DFT results

Task: estimate the r2SCAN meta-GGA result for a Ga atom (bonded to 4 O; 2.80 Å from the defect) at interstitial H (charge -1; as a hydroxyl; nearest metals Ga at 2.3 Å, Zn at 2.5 Å, Ga at 2.5 Å, Ga at 2.8 Å and Zn at 3.0 Å) in amorphous In-Ga-Zn oxide (In:Ga:Zn = 1:1:2) (remark: such values missed their lab check; a learned potential made the glass; metals trap two of the electrons, and in HSE06 such forms are almost never as stable as charge +1; includes a lasting rearrangement of the glass).
Answer: gallium-71 quadrupolar coupling C_Q -13.2 MHz and asymmetry η_Q of the quadrupole coupling tensor 0.88

Q: What does HSE06 on r2SCAN geometries give for a Ga atom (bonded to 4 O; 3.02 Å from the defect) at interstitial H (charge -1; as a hydroxyl; nearest metals Ga at 2.3 Å, Zn at 2.6 Å, Ga at 2.6 Å, In at 2.8 Å and Zn at 2.9 Å) in amorphous In-Ga-Zn oxide (In:Ga:Zn = 1:4:1) (remark: such values missed their lab check; a learned potential made the glass; metals trap two of the electrons, and in HSE06 such forms are almost never as stable as charge +1; includes a lasting rearrangement of the glass)?
A: The gallium-71 quadrupolar coupling C_Q is -15.3 MHz.